First-principles data

PBE+D3(BJ) run on SbB7N8 (No. 8), -0.75% uniaxial strain along [010] finished: maximum first-shell B–neighbour separation r_max = 1.466 angstrom